Computed values

Task: estimate the rev-vdW-DF2 result for the band of the O-H stretch of weakly hydrogen-bonded OH bonded to Si (one mode per cell) at the reacting site before the step O-SiMe3* + SiH2Cl2 → O-SiH2Cl* + SiMe3Cl (earlier: SiMe3(NMe2) binds at O-H and loses NMe2 as HNMe2) on α-cristobalite SiO2(101) surface with 4.9 single silanol groups per nm² (1.6 nm² cell) (remark: such values missed their lab check in r2SCAN+rVV10).
Answer: harm. freq. 3535 1/cm

Task: estimate the r²SCAN+rVV10 result for the band of the rock of CH3 bonded to C (mixed with the skeletal bend at CH bonded to two C and N; skeletal bend at N bonded to two C and two Mo; the 6th highest in wavenumber of 8 such; one mode per cell) at the reacting site after the step SiH3(NiPr2) → SiH3* + NiPr2* on uncovered (110) face of molybdenum (1.1 nm² cell) (remark: such values missed their lab check in r2SCAN+rVV10; the product may have lower forms).
Answer: harm. freq. 452 1/cm and harmonic wavenumber with deuterium substituted for hydrogen 382 1/cm

Q: What does r²SCAN+rVV10 give for the band of the bend of OH bonded to three Al (the higher in wavenumber of 2 such; 4 modes per cell) at the reacting site before the step O-H* + HfCl4 → O-HfCl3* + HCl on hydroxylated α-Al2O3(1-102) slab bearing 4.1 terminal and 4.1 bridged OH per square nanometer of surface (1.2 nm² cell) (remark: such values missed their lab check in r2SCAN+rVV10)?
A: The intensity-weighted band centre (harmonic) is 1236 1/cm and the harmonic wavenumber with deuterium substituted for hydrogen is 910 1/cm.

Task: estimate the rev-vdW-DF2 result for the band of the Si-O stretch of O bonded to Ga and Si (mixed with the Ga-O stretch of O bonded to Ga and Si; one mode per cell) at the reacting site before the step O-SiH3* + H2O → O-SiH2(OH)* + H2 (earlier: SiH3(NiPr2) binds at O-H and loses NiPr2 as HNiPr2) on amorphous InGaZnO4 with 6.9 OH per nm² (1.2 nm² cell) (remark: such values missed their lab check in r2SCAN+rVV10; one small patch, and a learned potential made the glass).
Answer: harm. freq. 971 1/cm

Q: What does GGA-PBEsol give for the band of the Si-N stretch of NH2 bonded to Hf and Si (the lower in wavenumber of 2 such; one mode per cell) at the reacting site after the step N-H* + N-HfCl3* → (N)2HfCl2* + HCl (earlier: HfCl4 binds at N-H and loses Cl as HCl) on β-Si3N4(0001) covered with NH2 (6.0 nm⁻²) and NH (6.0 nm⁻²) (1.5 nm² cell) (remark: such values missed their lab check in r2SCAN+rVV10; another conformer than in r2SCAN+rVV10; the product may have lower forms; less sure, as it couples to atoms that were held)?
A: The harm. freq. is 739 1/cm.

Task: estimate the GGA-PBEsol result for the band of the C-H stretch of CH2 bonded to three Ru (the higher in wavenumber of 2 such; one mode per cell) at the reacting site after the step Me* → CH2* + H* (earlier: Me is adsorbed alone) on uncovered (0001) face of ruthenium (1.0 nm² cell) (remark: such values missed their lab check in r2SCAN+rVV10; the product may have lower forms).
Answer: harm. freq. 2973 1/cm

Q: What does RPBE at r²SCAN's lattice give for interstitial H next to interstitial O in hexagonal La2O3 in P-3m1 (charge -1, at a 6-fold site of O, C2h symmetry, local vibrational mode: the highest of 5, a bend or wag of H across its bonds to O and O) (remark: the structure may be metastable in r2SCAN)?
A: The harmonic frequency calculated in the 70-atom host supercell with one k-point is 1267 1/cm.

Q: What does PBEsol at r²SCAN's lattice give for platinum at a substitutional site paired with sulfur at a substitutional site (PtSi–SSi) in silicon (charge -2, C1 symmetry, local vibrational mode: the highest of 2, an asymmetric Si-S-Si stretch)?
A: The harmonic frequency calculated in the 64-atom host supercell with one k-point is 564 1/cm.

Task: estimate the RPBE at r²SCAN's lattice result for silicon replacing aluminum paired with a missing aluminum atom (SiAl–VAl) in aluminum nitride (charge 0, C1 symmetry, local vibrational mode: the only one, mainly a stretch of N-Si).
Answer: harm. freq. 954 1/cm

Q: What does r²SCAN+rVV10 give for a loss peak (mostly the Ge-H stretch of GeH bonded to three Ge; the higher in wavenumber of 2 such) in the infrared difference spectrum (after less before, reacting groups only, field normal to the surface, 20 cm-1 line width) of the step B2H6(g) → BH3* + BH3(g) (at two bonded surface atoms (bare Ge and bare Ge)) on otherwise H-passivated (110) surface of Ge (1.4 nm² cell) (remark: the product may have lower forms)?
A: The harm. freq. is 2051 1/cm.

Task: estimate the r²SCAN+rVV10 result for the band of the S-H stretch of hydrogen-bonded SH2 bonded to Zn (the lower in wavenumber of 2 such; one mode per cell) at the reacting site before the step S-H* + HfCl4 → S-HfCl3* + HCl on sphalerite-type ZnS(110) with a 2:1 mix of molecular and dissociated (SH + H) H2S, totaling one molecule per surface Zn (1.2 nm² cell).
Answer: harm. freq. 2092 1/cm and harmonic wavenumber with deuterium substituted for hydrogen 1506 1/cm

Q: What does r²SCAN+rVV10 give for the band of the Al-Cl stretch of Cl bonded to Al (one mode per cell) at the reacting site after the step MoCl5 → MoCl4* + Cl* on bare Al(111) (1.1 nm² cell) (remark: such values missed their lab check in r2SCAN+rVV10; the product may have lower forms)?
A: The harm. freq. is 436 1/cm.

Q: What does r²SCAN+rVV10 give for the band of the O-H stretch of hydrogen-bonded OH bonded to two Hf (the 2nd highest in wavenumber of 3 such; one mode per cell) at the reacting site before the step O-H* + (O)2HfCl2* → (O)3HfCl* + HCl (earlier: HfCl4 binds at O-H and loses Cl as HCl, then the grafted group loses Cl as HCl to another O-H; one surface proton had also moved) on hydroxylated m-HfO2(001) with 7.6 bridging OH/nm² (1.1 nm² cell) (remark: such values missed their lab check in r2SCAN+rVV10)?
A: The harm. freq. is 3321 1/cm and the harmonic wavenumber with deuterium substituted for hydrogen is 2419 1/cm.

Task: estimate the RPBE result for chlorine replacing selenium paired with nitrogen replacing selenium (ClSe–NSe) in 2H-tungsten diselenide (2H polytype, at the measured lattice, charge 0, C3v symmetry, local vibrational mode: the 2nd highest of 3).
Answer: harm. freq. 555 1/cm

Q: What does GGA-PBEsol give for the band of the C-H stretch of CH bonded to two C and Rh (the higher in wavenumber of 2 such; 4 modes per cell) at the reacting site before the step C5H5* + H* → CpH (earlier: CpH dissociates at a bond to H) on uncovered (111) face of rhodium (1.0 nm² cell) (remark: such values missed their lab check in r2SCAN+rVV10)?
A: The intensity-weighted band centre (harmonic) is 3095 1/cm.

Task: estimate the HSE06 at r²SCAN's lattice result for O on P's site next to O on P's site in zinc-blende InP in F-43m (charge 0, C2v symmetry, local vibrational mode: the highest of 5, shared by the defect's O and O).
Answer: harmonic frequency calculated in the 64-atom host supercell with one k-point 408 1/cm